First-principles data

ωB97X-D3(BJ) gives the homogeneous gas reaction in which Pt(CH3)2(CO)2 and AlCl3 swap ligands to yield Pt(CH3)Cl(CO)2 and Al(CH3)Cl2 a reacting Pt-C bond length in reactant 1 of 2.09 angstrom, a Mayer bond order of the first reactant's reacting platinum–carbon bond of 0.88, a Pt Hirshfeld charge (first reactant) of 0.27 e, a r(Al-Cl) for the reacting bond of reactant 2 of 2.07 angstrom, a Mayer bond order of the reacting Al-Cl bond in the second reactant of 1.27 and a Hirshfeld charge at the Al center of the second reactant of 0.54 e.

ωB97X-D3(BJ) predicts that the transition state of the gas-phase ligand exchange Pt(MeCp)(CH3)3 + BCl3 → Pt(MeCp)(CH3)2Cl + BCl2CH3 (singlet PES) has a Pt-C distance (breaking bond) of 3.04 angstrom, a breaking-bond Pt-C MBO of 0.13, a B-Cl distance (breaking bond) of 1.92 angstrom, a breaking-bond B-Cl MBO of 0.88, a bond-forming Pt···Cl distance of 3.03 angstrom and a MBO(Pt···Cl) for the bond being formed of 0.27.